formula	system	method	remark	result
adsorbate-free Al(111)	O atom (in C12H10Co2O6; bonded to C, and to 2 Al of the surface; one of 2 alike) of reacted dicobalt hexacarbonyl tert-butylacetylene (rearranged), coverage 0.91 per nm²	r2SCAN+rVV10	other products may be lower	bonded O–C distance 1.39 Å; length of the shortest bond from oxygen to surface aluminum 1.86 Å; longest O–Al(surf) bond length 1.97 Å; height along the surface normal, measured from the adsorbate-free slab's topmost heavy atom 1.4 Å
4H-carborundum	defect pair of Be incorporated on the Si sublattice and O in an interstitial position, 4H polytype, charge -1, Cs symmetry	HSE06 at r2SCAN's lattice	-	O-C bond distance at the defect site 1.353 Å; Be-O bond distance at the defect site 1.775 Å
p(2×1)-O/Mo(110) (0.5 ML, threefold hollow)	O atom (bonded to C and Si; one of 2 alike) of intact adsorbed Si(OEt)4, coverage 0.89 per nm²	r2SCAN+rVV10	at best metastable, as a reacted form is lower	bonded O–C distance 1.44 Å; bonded O–Si distance 1.61 Å; height along the surface normal, measured from the adsorbate-free slab's topmost heavy atom 3.3 Å